First-principles data

Calculations on a 2D sheet of Sr2SbPSe6 with DFT (PBEsol) (remark: doubtful) yield an ionization potential of 6.1 eV.
With HSE06@PBE, we obtain for ordered InP0.5As0.5 [I-42d] a computed E_g^dir of 0.798 eV.
With DFT-LDA, we obtain for a 2D sheet of RuOCl2 [Immm] (1-layer-thick film) an average DOS within approximately ±0.2 eV of the Fermi level of 0.250 states/eV per atom.
Calculations on the (110) surface of TaRuCoAl [P4mm] (4.4 Å film) with DFT (PBE) yield a surface energy γ of 2.0 J/m2.
With DFT (PBE), we obtain for the (111) surface of L12 FeNi3 [Pm-3m] (8.1 Å film) (remark: doubtful) a spin polarisation near the Fermi level of -66.07 %.
Calculations on the (010) surface of Ga3As2Sb [Imm2] (18.8 Å film) with HSE06+D3(BJ) yield a computed band gap of 1.1 eV.
Calculations on the (10-10) face of ordered Mg0.5Zn0.5O [R-3m] (slab thickness = 4.4 Å) with DFT-LDA yield a surface energy γ of 2.6 J/m2.
Calculations on the (100) surface of BaCa2As2 [Cmc21] (4.6 Å film) with HSE06@PBE yield an ionization potential of 3.5 eV.